Simulation summary

Within DFT (PBE), Fe₂W (P6₃/mmc, no. 194) (remark: doubtful) is found to have a net moment of 0.4 μB/atom.
WCo3PtNi3 (P-4m2) (+2% uniaxial strain along [110]) was studied in DFT (PBEsol), where its net moment equals 0.4 μB/atom.
Within r2SCAN meta-GGA, WTi₃O₈ (Cmmm, no. 65) is found to have a net moment of 0.2 μB/atom.
A 2D sheet of CdFeBr₄ (cell parameters taken from MnFeBr₄) was studied in r2SCAN meta-GGA, where its net moment equals 0.7 μB/atom.
Within WC, CaFe₂HfO₆ (R32, no. 155) is found to have a net moment of 0.6 μB/atom.
Mo₂SbTe₃ (P3m1, no. 156) (cell parameters taken from Bi₂SbTe₃) was studied in PBE+D3(BJ), where its net moment equals 0.0 μB/atom.
Within PBE+D2, antiperovskite Fe₃GaC is found to have a net moment of 0.6 μB/atom.
Within DFT (PBE), Sr₂HfMnO₆ (P4/mmm, no. 123) (-3% [001] uniaxial strain) (remark: not the ground state) is found to have a net moment of 0.3 μB/atom.
VSnSe₄ (P3m1, no. 156) (cell parameters taken from VSnS₄) was studied in DFT-LDA, where its net moment equals 0.1 μB/atom.
Within rSCAN, ZrCoH₃ (Cmcm, no. 63) is found to have a net moment of 0.3 μB/atom.
ordered ReSe₁.₂₅Te₀.₇₅ (P3m1, no. 156) was studied in PBE+D3(BJ), where its net moment equals 0.0 μB/atom.
Rb₃MnF₅ (P4/mbm, no. 127) was studied in r2SCAN meta-GGA, where its net moment equals 0.6 μB/atom.